Simulation summary

| formula | space group | case | functional | remark | result |
|---|---|---|---|---|---|
| Ti–O cleavage reaction Ti(OH)$_3$–OSi(OH)$_3$ + H$_2$O$_2$ in water (titanium silicate cluster model, O–O bond unbroken) | - | plus 3 explicit H2O, etchant conc. 1 M, route beginning with attachment of the incoming group to the metal | LC-ωPBE-D3(BJ)/SMD//B3LYP-D4 | this method missed its lab check; the change with temperature is unreliable; a lower path may exist; the metal has fewer neighbors than in many solids, so may react far more easily than its film; the metal may hold too few waters; ωB97M-V's barriers on metals are below measured ones; forms with a further bridge, which can be much lower, were left out | log10 of the pseudo-first-order Eyring rate constant per bond in s⁻¹ at 80 °C and 1 mol/L etchant 3.7 |
| gas-phase reaction Pt(CO)3(PH3) → Pt(CO)2(PH3) + CO | - | - | a collision-limit estimate on ωB97M(2)//PBE0-D3(BJ) | not checked against measurements; at the collision or kT/h limit | log10 of an upper bound on the high-pressure rate constant in s⁻¹ at 400 °C 13.1 |
| cubic Ir | Fm$\bar{3}$m, #225 | S$_{\mathrm{i}}$ center, most favorable position, S 6-fold coordinated by Ir, with respect to S in gaseous S$_2$ | RPBE on rescaled r2SCAN geometries | not checked against measurements; the small cell strains the interstitial, raising its energy | solution energy E$_{sol}$ excluding zero-point energy 4.33 eV; ZPE-corrected solution energy (ZPE from r2SCAN) 4.40 eV |
| wurtzite Al0.83Sc0.17N with In on 4.17% of the cation sites | - | stress-free, one quasi-random Al38Sc8In2N48 cell | r2SCAN | - | stiffened longitudinal acoustic velocity along c 9.57 km s⁻¹ |